[PBE0-D3(BJ)/SMD//B3LYP-D4 with no outer waters] solution-phase equilibrium C₆H₅O₃⁻ + [Cu(H₂O)₆]²⁺ ⇌ [Cu(C₆H₅O₃)(H₂O)₄]⁺ + 2 H₂O (solvent: water), ligand, in any protonation state: maltolate (remark: the same calculation in ωB97M-V/SMD missed its lab check; the method's mean absolute error on like measurements is 10.0 log units): base-10 logarithm of the binding constant K at 25 °C = 19.9
[r2SCAN-D4/SMD//B3LYP-D4 with no outer waters] the aqueous equilibrium [Mg(H2O)6]²⁺ + Br⁻ ⇌ [MgBr(H2O)5]⁺ + H2O (remark: the same calculation in ωB97M-V/SMD missed its lab check; the method's mean absolute error on like measurements is 10.1 log units): base-10 logarithm of the binding constant K at 25 °C = 2.5
[DLPNO-CCSD(T)/CBS//B3LYP-D4 plus ωB97M-V/SMD solvation with no outer waters] the aqueous equilibrium [Co(NO3)(H2O)5]²⁺ + NO3⁻ ⇌ [Co(NO3)2(H2O)4]⁺ + H2O, ligand, in any protonation state: nitrate (remark: the same calculation in ωB97M-V/SMD missed its lab check; the method's mean absolute error on like measurements is 9.5 log units): base-10 logarithm of the binding constant K at 25 °C = 4.3
[ωB97M-V/SMD//B3LYP-D4 with no outer waters] the aqueous equilibrium [Co(H2O)6]²⁺ + C10H8N2 ⇌ [Co(C10H8N2)(H2O)4]²⁺ + 2 H2O, ligand, in any protonation state: 2,2′-bipyridine (remark: this method missed its lab check; the method's mean absolute error on like measurements is 9.3 log units): base-10 logarithm of the binding constant K at 25 °C = 9.9, standard Gibbs free energy of reaction at 25 °C = -56.2 kJ/mol
[ωB97M-V/C-PCM//B3LYP-D4 with no outer waters] reaction of [Co(CH₂N₅)(H₂O)₅]²⁺ with CH₂N₅⁻ in water to give [Co(CH₂N₅)(CH₃N₅)(OH)(H₂O)₃]⁺ and H₂O, ligand, in any protonation state: 5-aminotetrazolate (remark: the same calculation in ωB97M-V/SMD missed its lab check; a ligand is largely a radical, so the oxidation state is only formal): base-10 logarithm of the binding constant K at 25 °C = 8.1
[ωB97M-V/SMD//B3LYP-D4 with 12 explicit outer waters] the aqueous equilibrium [Bi(NH3)2(H2O)6]³⁺ + NH3 ⇌ [Bi(NH3)3(H2O)5]³⁺ + H2O (remark: this method missed its lab check; the method's mean absolute error on like measurements is 2.5 log units): base-10 logarithm of the binding constant K at 25 °C = 1.9, standard Gibbs free energy of reaction at 25 °C = -11.0 kJ/mol
[PBE0-D3(BJ)/SMD//B3LYP-D4 with no outer waters] aqueous equilibrium [Ce(H2O)9]⁴⁺ + C6H5O7³⁻ ⇌ [Ce(C6H5O7)(H2O)5]⁺ + 4 H2O, ligand, in any protonation state: citrate (remark: the same calculation in ωB97M-V/SMD missed its lab check; the method's mean absolute error on like measurements is 10.0 log units): base-10 logarithm of the binding constant K at 25 °C = 46.7
[PBE0-D3(BJ)/SMD//B3LYP-D4 with 12 explicit outer waters] reaction of [VO(H₂O)₅]²⁺ with C₂H₃O₂⁻ in water to give [VO(C₂H₃O₂)(H₂O)₄]⁺ and H₂O, ligand, in any protonation state: acetate (remark: the same calculation in ωB97M-V/SMD missed its lab check; the method's mean absolute error on like measurements is 3.3 log units; a structure keeps a stray imaginary mode): base-10 logarithm of the binding constant K at 25 °C = 5.6
[PBE0-D3(BJ)/SMD//B3LYP-D4 with 12 explicit outer waters] binding of F⁻ to [HfF₄(H₂O)₄] in water to give [HfF₅(H₂O)₂]⁻ and 2 H₂O (remark: the same calculation in ωB97M-V/SMD missed its lab check; the method's mean absolute error on like measurements is 3.3 log units): base-10 logarithm of the binding constant K at 25 °C = 6.5
[ωB97M-V/SMD//B3LYP-D4 with no outer waters] formation of [Ce(SO₃)(H₂O)₇]⁺ and H₂O from [Ce(H₂O)₈]³⁺ and SO₃²⁻ in aqueous solution, ligand, in any protonation state: sulfite (remark: this method missed its lab check; the method's mean absolute error on like measurements is 9.3 log units): base-10 logarithm of the binding constant K at 25 °C = 16.9, standard Gibbs free energy of reaction at 25 °C = -96.3 kJ/mol
[PBE0-D3(BJ)/SMD//B3LYP-D4 with 12 explicit outer waters] aqueous equilibrium [Sn(SO4)(H2O)3] + SO4²⁻ ⇌ [Sn(SO4)2(H2O)2]²⁻ + H2O, ligand, in any protonation state: sulfate (remark: the same calculation in ωB97M-V/SMD missed its lab check; the method's mean absolute error on like measurements is 3.3 log units): base-10 logarithm of the binding constant K at 25 °C = -0.4
[PBE0-D3(BJ)/SMD//B3LYP-D4 with 12 explicit outer waters] aqueous equilibrium [Pt(SO4)(H2O)3] + SO4²⁻ ⇌ [Pt(SO4)2(H2O)2]²⁻ + H2O, ligand, in any protonation state: sulfate (remark: the same calculation in ωB97M-V/SMD missed its lab check; the method's mean absolute error on like measurements is 3.3 log units): base-10 logarithm of the binding constant K at 25 °C = 2.6
[r2SCAN-D4/SMD//B3LYP-D4 with 12 explicit outer waters] aqueous-phase ligand exchange equilibrium [Ce(H₂O)₈]³⁺ + CH₄N₂O ⇄ [Ce(CH₄N₂O)(H₂O)₇]³⁺ + H₂O, ligand, in any protonation state: urea (remark: the same calculation in ωB97M-V/SMD missed its lab check; the method's mean absolute error on like measurements is 2.9 log units; Ce's f orbital was held fixed, which can move it by several kJ/mol): base-10 logarithm of the binding constant K at 25 °C = 2.2
[ωB97M-V/C-PCM//B3LYP-D4 with no outer waters] the aqueous equilibrium [Mn(H2O)6]³⁺ + C5H7O2⁻ ⇌ [Mn(C5H7O2)(H2O)4]²⁺ + 2 H2O, ligand, in any protonation state: acetylacetonate (remark: the same calculation in ωB97M-V/SMD missed its lab check): base-10 logarithm of the binding constant K at 25 °C = 44.2
[r2SCAN-D4/SMD//B3LYP-D4 with 12 explicit outer waters] the aqueous equilibrium [Ir(H2O)6]³⁺ + C3H3N2⁻ ⇌ [Ir(C3H4N2)(OH)(H2O)4]²⁺ + H2O, ligand, in any protonation state: pyrazole (remark: the same calculation in ωB97M-V/SMD missed its lab check; the method's mean absolute error on like measurements is 2.9 log units; a structure keeps a stray imaginary mode): base-10 logarithm of the binding constant K at 25 °C = 21.4
[LC-ωPBE-D3(BJ)/SMD//B3LYP-D4 with no outer waters] the aqueous equilibrium [CeF(H2O)7]³⁺ + F⁻ ⇌ [CeF2(H2O)7]²⁺ (remark: the same calculation in ωB97M-V/SMD missed its lab check; the method's mean absolute error on like measurements is 10.4 log units): base-10 logarithm of the binding constant K at 25 °C = 21.8
[PBE0-D3(BJ)/SMD//B3LYP-D4 with no outer waters] the aqueous equilibrium [Rh(H2O)6]³⁺ + C3H4N2 ⇌ [Rh(C3H4N2)(H2O)5]³⁺ + H2O, ligand, in any protonation state: pyrazole (remark: the same calculation in ωB97M-V/SMD missed its lab check; the method's mean absolute error on like measurements is 10.0 log units): base-10 logarithm of the binding constant K at 25 °C = 10.5
[LC-ωPBE-D3(BJ)/SMD//B3LYP-D4 with no outer waters] ligand-exchange equilibrium [Pb(C₂H₃N₃)(H₂O)₅]²⁺ + C₂H₃N₃ ⇌ [Pb(C₂H₃N₃)₂(H₂O)₃]²⁺ + 2 H₂O in water, ligand, in any protonation state: 1,2,4-triazole (remark: the same calculation in ωB97M-V/SMD missed its lab check; the method's mean absolute error on like measurements is 10.4 log units): base-10 logarithm of the binding constant K at 25 °C = 0.6
[ωB97M-V/C-PCM//B3LYP-D4 with no outer waters] the aqueous equilibrium [Cu(C2H3O2)2]⁻ + C2H3O2⁻ ⇌ [Cu(C2H3O2)3]²⁻, ligand, in any protonation state: acetate (remark: the same calculation in ωB97M-V/SMD missed its lab check): base-10 logarithm of the binding constant K at 25 °C = -6.1
[LC-ωPBE-D3(BJ)/SMD//B3LYP-D4 with no outer waters] ligand-exchange equilibrium [Zn(C₂H₈N₂)₂(H₂O)₂]²⁺ + C₂H₈N₂ ⇌ [Zn(C₂H₈N₂)₃]²⁺ + 2 H₂O in water, ligand, in any protonation state: ethylenediamine (remark: the same calculation in ωB97M-V/SMD missed its lab check; the method's mean absolute error on like measurements is 10.4 log units): base-10 logarithm of the binding constant K at 25 °C = 9.7
[r2SCAN-D4/SMD//B3LYP-D4 with 12 explicit outer waters] aqueous-phase ligand exchange equilibrium [Bi(C₃H₄N₂)(H₂O)₇]³⁺ + C₃H₄N₂ ⇄ [Bi(C₃H₄N₂)₂(H₂O)₆]³⁺ + H₂O, ligand, in any protonation state: pyrazole (remark: the same calculation in ωB97M-V/SMD missed its lab check; the method's mean absolute error on like measurements is 2.9 log units): base-10 logarithm of the binding constant K at 25 °C = 1.1
[r2SCAN-D4/SMD//B3LYP-D4 with 12 explicit outer waters] the aqueous equilibrium [Cu(CN)(H2O)3] + CN⁻ ⇌ [Cu(CN)2(H2O)2]⁻ + H2O, ligand, in any protonation state: cyanide (remark: the same calculation in ωB97M-V/SMD missed its lab check; the method's mean absolute error on like measurements is 2.9 log units): base-10 logarithm of the binding constant K at 25 °C = 13.4
[ωB97M-V/SMD//B3LYP-D4 with no outer waters] solution-phase equilibrium C₆H₈N₃O₂⁻ + [Co(H₂O)₆]²⁺ ⇌ [Co(C₆H₈N₃O₂)(H₂O)₃]⁺ + 3 H₂O (solvent: water), ligand, in any protonation state: L-histidinate (remark: this method missed its lab check; the method's mean absolute error on like measurements is 9.3 log units): base-10 logarithm of the binding constant K at 25 °C = 19.4, standard Gibbs free energy of reaction at 25 °C = -110.7 kJ/mol
[ωB97M-V/C-PCM//B3LYP-D4 with no outer waters] formation of [BaBr(H₂O)₇]⁺ from [Ba(H₂O)₉]²⁺ and Br⁻ in aqueous solution with release of 2 H₂O (remark: the same calculation in ωB97M-V/SMD missed its lab check): base-10 logarithm of the binding constant K at 25 °C = 0.9
[ωB97M-V/SMD//B3LYP-D4 with 12 explicit outer waters] reaction [Au(C₂H₃O₂)(H₂O)] + C₂H₃O₂⁻ ⇌ [Au(C₂H₃O₂)₂]⁻ + H₂O in aqueous solution, ligand, in any protonation state: acetate (remark: this method missed its lab check; the method's mean absolute error on like measurements is 2.5 log units): base-10 logarithm of the binding constant K at 25 °C = 1.6, standard Gibbs free energy of reaction at 25 °C = -9.2 kJ/mol
[ωB97M-V/C-PCM//B3LYP-D4 with no outer waters] the aqueous equilibrium [Pt(C3H4N2)(H2O)3]²⁺ + C3H4N2 ⇌ [Pt(C3H4N2)2(H2O)2]²⁺ + H2O, ligand, in any protonation state: imidazole (remark: the same calculation in ωB97M-V/SMD missed its lab check): base-10 logarithm of the binding constant K at 25 °C = 17.9
[ωB97M-V/SMD//B3LYP-D4 with 12 explicit outer waters] aqueous-phase ligand exchange equilibrium [Bi(C₂H₃N₃)(H₂O)₇]³⁺ + C₂H₃N₃ ⇄ [Bi(C₂H₃N₃)₂(H₂O)₆]³⁺ + H₂O, ligand, in any protonation state: 1,2,4-triazole (remark: this method missed its lab check; the method's mean absolute error on like measurements is 2.5 log units): base-10 logarithm of the binding constant K at 25 °C = 1.5, standard Gibbs free energy of reaction at 25 °C = -8.5 kJ/mol
[PBE0-D3(BJ)/SMD//B3LYP-D4 with 12 explicit outer waters] the aqueous equilibrium [Zn(H2O)6]²⁺ + C5H10NO2S⁻ ⇌ [Zn(C5H10NO2S)(H2O)3]⁺ + 3 H2O, ligand, in any protonation state: L-methioninate (remark: the same calculation in ωB97M-V/SMD missed its lab check; the method's mean absolute error on like measurements is 3.3 log units): base-10 logarithm of the binding constant K at 25 °C = 9.3
[LC-ωPBE-D3(BJ)/SMD//B3LYP-D4 with no outer waters] [Ni(C₃H₄N₂)₂(H₂O)₄]²⁺(aq) + C₃H₄N₂(aq) ⇌ [Ni(C₃H₄N₂)₃(H₂O)₃]²⁺(aq) + H₂O, ligand, in any protonation state: imidazole (remark: the same calculation in ωB97M-V/SMD missed its lab check; the method's mean absolute error on like measurements is 10.4 log units): base-10 logarithm of the binding constant K at 25 °C = 2.9
[ωB97M-V/C-PCM//B3LYP-D4 with no outer waters] equilibrium [Ti(H₂O)₆]³⁺ + C₂H₄O₇P₂⁴⁻ ⇌ [Ti(C₂H₅O₇P₂)(OH)(H₂O)₃]⁻ + 2 H₂O in aqueous solution, ligand, in any protonation state: 1-hydroxyethane-1,1-diphosphonate (remark: the same calculation in ωB97M-V/SMD missed its lab check): base-10 logarithm of the binding constant K at 25 °C = 80.0
[PBE0-D3(BJ)/SMD//B3LYP-D4 with 12 explicit outer waters] [In(H₂O)₆]³⁺ + CN⁻ ⇌ [In(CN)(H₂O)₅]²⁺ + H₂O in water, ligand, in any protonation state: cyanide (remark: the same calculation in ωB97M-V/SMD missed its lab check; the method's mean absolute error on like measurements is 3.3 log units): base-10 logarithm of the binding constant K at 25 °C = 8.8
[PBE0-D3(BJ)/SMD//B3LYP-D4 with 12 explicit outer waters] aqueous equilibrium [Fe(C₆H₄O₂)₂(H₂O)₂]⁻ + C₆H₄O₂²⁻ ⇌ [Fe(C₆H₄O₂)₃]³⁻ + 2 H₂O, ligand, in any protonation state: catecholate (remark: the same calculation in ωB97M-V/SMD missed its lab check; the method's mean absolute error on like measurements is 3.3 log units): base-10 logarithm of the binding constant K at 25 °C = 10.8